Calculated properties

compound  symmetry  system  method  remark  result
rhombohedral LiO6Sc2Ta  R3  ε_biax = +2.25% in the (0001) plane  r2SCAN+D3(BJ)  -  energy relative to the unstrained cell 11.54 meV/atom; mean in-plane stress, positive in tension 7.059 GPa
orthorhombic AuMoPtTa  Pmmm  -  rev-vdW-DF2  -  lowest optical phonon at the zone centre (negative if imaginary) 77.21 cm⁻¹
YPd  Cmcm  -  HSE  -  density of states within about 0.2 eV of the Fermi level 0.546 states/eV per atom
Li2AgCl3  Immm  -  HSE  -  volume 19.5 Å³/atom
rhombohedral Nb2W5  R-3m  -  GGA-PBEsol  -  density of states within about 0.2 eV of the Fermi level 0.414 states/eV per atom; shear modulus (Hill average) 126.5 GPa; Young's modulus (Hill average) 330.1 GPa; elastic constant C11 446.0 GPa; elastic constant C12 194.0 GPa; elastic constant C13 207.3 GPa
tetragonal BaGa3In  I-4m2  -  TM  -  volume 23.3 Å³/atom
tetragonal Au2HgSnTe4  I-42m  -  TPSS  -  density of states within about 0.2 eV of the Fermi level 0.129 states/eV per atom
trigonal I6Pb2Zn  P-31m  -  r2SCAN+D3(BJ)  -  mean electron effective mass 0.69 m_e
orthorhombic Cu4TaTi  Immm  -  GGA-PBEsol  doubtful: it relaxed to a cell whose proportions differ from the given one's by over 8%  calculated band gap 0.00 eV
tetragonal AlFe3V2  P4/mmm  -  PET-OMat-S (machine-learned potential)  -  bulk modulus 186 GPa
monoclinic ordered AlSb0.6As0.4  Cm  ε_biax = +1.5% in the (001) plane  BEEF-vdW  -  energy relative to the unstrained cell 3.806 meV/atom; mean in-plane stress, positive in tension 1.458 GPa
orthorhombic Ga2LaPdSi  Imm2  -  optB88-vdW  -  density of states within about 0.2 eV of the Fermi level 0.265 states/eV per atom